At the r2SCAN meta-GGA level, the (100) face of B4C2KN3 (Amm2) shows a surface energy of 0.29 J/m2.

At the r2SCAN+rVV10 level, the (101) surface of ottemannite Sn2S3 (Pnma) shows a surface energy of 0.29 J/m2.

According to r2SCAN meta-GGA, the (10-10) face of Be3O4Sr (P-62c) has a surface energy of 1.29 J/m2.

At the r2SCAN+rVV10 level, the (150) face of GeTa4Te4 (Ibam) shows a surface energy of 0.16 J/m2.

At the r2SCAN meta-GGA level, the (010) face of Ag4AlPd5 (Cmmm) shows a surface energy of 1.08 J/m2.

At the r2SCAN meta-GGA level, the (121) face of Cu2GaSr2 (Immm) shows a surface energy of 0.71 J/m2.

According to r2SCAN+U+rVV10, the (021) surface of MnC2H3PO6·2H2O (P21/c) has a surface energy of 0.48 J/m2.

At the r2SCAN meta-GGA level, the (100) surface of Mg2TlSn2As5 (P1) shows a surface energy of 0.64 J/m2.

According to r2SCAN meta-GGA, the (011) face of AgHg3Pd4 (Cmmm) has a surface energy of 1.01 J/m2.

According to r2SCAN meta-GGA, the (010) face of DyIn3O6 (I212121) has a surface energy of 2.12 J/m2.

At the r2SCAN meta-GGA level, the (100) face of Be2O5Y2 (C2/c) shows a surface energy of 1.27 J/m2.

At the r2SCAN meta-GGA level, the (100) surface of Nd3Ni6Si2 (Im-3m) (no spin) shows a surface energy of 1.43 J/m2.

At the r2SCAN+rVV10 level, the (101) face of Ca2GeSr2Te2 (Fdd2) (remark: may be polar) shows a surface energy of 0.75 J/m2.

At the r2SCAN meta-GGA level, the (100) face of Hf7O16Os (P1) (remark: may be polar) shows a surface energy of 1.46 J/m2.

At the r2SCAN meta-GGA level, the (115) face of Si16Ta7W (F222) shows a surface energy of 2.13 J/m2.

At the r2SCAN+U level, the (10-1) face of Ba3Fe2O21Ta6 (C2/c) shows a surface energy of 1.03 J/m2.

At the r2SCAN meta-GGA level, the (210) surface of WRe3Fe4P4 (Pmc21) (no spin) shows a surface energy of 2.82 J/m2.

According to r2SCAN meta-GGA, the (11-20) face of Cr2MnN3 (P6322) has a surface energy of 2.04 J/m2.

At the r2SCAN meta-GGA level, the (101) surface of CaB2C2 (I4/mcm) shows a surface energy of 1.49 J/m2.

According to r2SCAN+rVV10, the (100) surface of InGa2S4 (Imm2) has a surface energy of 0.52 J/m2.

At the r2SCAN meta-GGA level, the (311) face of BeO4Rh2 (Fd-3m) (remark: may be polar) shows a surface energy of 1.76 J/m2.

At the r2SCAN+U+rVV10 level, the (021) face of BFHO4V (P212121) (remark: perhaps lowered by a distortion) shows a surface energy of 0.54 J/m2.

At the r2SCAN meta-GGA level, the (0001) face of Hf2N3Rb (P-3m1) (remark: may be polar) shows a surface energy of 2.06 J/m2.

At the r2SCAN meta-GGA level, the (103) face of Be4C5Si3 (I-4m2) (remark: may be polar) shows a surface energy of 2.49 J/m2.

At the r2SCAN+rVV10 level, the (001) face of ReTi2Tl (P4/nmm) shows a surface energy of 0.53 J/m2.

At the r2SCAN meta-GGA level, the (001) face of Li2S (lithium sulfide) (P42/mnm) shows a surface energy of 0.46 J/m2.

At the r2SCAN+rVV10 level, the (10-13) surface of MoB4 (P-3m1) shows a surface energy of 3.33 J/m2.

At the r2SCAN meta-GGA level, the (112) face of Co4CrFe2Pt9 (P4/mmm) shows a surface energy of 2.10 J/m2.

At the r2SCAN+rVV10 level, the (110) face of AuBa3O4 (Cmmm) shows a surface energy of 0.57 J/m2.

According to r2SCAN meta-GGA, the (11-20) face of NiPt2Sc3 (P-3m1) (spin polarization neglected) has a surface energy of 1.33 J/m2.

According to r2SCAN+rVV10, the (01-15) face of Bi4CuMg2NiSm2 (R3m) (spin polarization neglected) has a surface energy of 0.90 J/m2.

At the r2SCAN+D4 level, the (0001) face of MoO8V2 (P-3m1) shows a surface energy of 0.23 J/m2.